* CaFe₂Si₂ in #69: DFT-HSE06 (remark: doubtful: the cell isn't fully relaxed) computed bandgap energy 0.00 eV
* LuSbI₆ in #5, 2D sheet, 1 layer: HSE06+D3 computed bandgap energy 3.43 eV
* Zr2TiN2 in C2/m, (100) surface, 9.2 Å film: mBEEF computed bandgap energy 0.00 eV
* RhWO₅ in #51: DFT-HSE06 computed bandgap energy 0.00 eV
* (010)-oriented Ca₂Cu₂Ga surface in #15, 11.1 Å film: DFT-PBEsol computed bandgap energy 0.00 eV
* (110)-oriented Y₅Cu₄Ga surface in #123, 7.3 Å film: DFT-r2SCAN computed bandgap energy 0.00 eV
* RhTeBr in #156, 2D sheet, 2 layers: rVV10 computed bandgap energy 0.37 eV
* CuSnBiTe3 in P21/m: DFT-HSE06 computed bandgap energy 0.00 eV